When adsorbed ClF3 on the hydroxylated (-111) surface of monoclinic HfO2, with 2.3 terminal and 2.3 bridging OH groups per nm² (coverage 0.76 per nm², reacted: split into F2Cl (on Hf) and F (on Hf), 1 Cl-F bond opened) is calculated with rev-vdW-DF2//r2SCAN+rVV10 (remark: not checked against measurements; other products may be lower), the energy change on reactive adsorption of the gas-phase molecule (negative if exothermic) is -2.77 eV.

When HI on an unpassivated Si(100) wafer surface, p(2×2) with buckled dimers (coverage 0.85 per nm², reacted: split into I (on Si) and H (on Si), 1 I-H bond opened) is calculated with ωB97M-V//r2SCAN+rVV10 (remark: the same calculation in r2SCAN+rVV10 missed its lab check; other products may be lower), the energy change on reactive adsorption of the gas-phase molecule (negative if exothermic) is -3.14 eV.

When tBuCOOH adsorbed on dried amorphous SiO2, with strained, exposed Si and 1.4 free OH per nm² (coverage 0.69 per nm², reacted: split into C5H9O2 (on Si) and H (on O), 1 O-H bond opened) is calculated with HSE06-D3//r2SCAN+rVV10 (remark: the same calculation in r2SCAN+rVV10 missed its lab check; one small patch, and a learned potential made the glass; the surface is metastable, as it has a lower form; other products may be lower), the energy change on reactive adsorption of the gas-phase molecule (negative if exothermic) is -3.11 eV.

We ran HSE06-D3//r2SCAN+rVV10 on SiH2I2 adsorbed at the fluorinated (10-10) face of wurtzite ZnO, 11.9 F per square nanometre (coverage 0.75 per nm², reacted: split into SiH2FI (with F from the surface, unbound) and I (on Zn), 1 I-Si bond opened) (remark: not checked against measurements; the surface is metastable, as it has a lower form; other products may be lower) and found that its energy change on reactive adsorption of the gas-phase molecule (negative if exothermic) is -2.06 eV.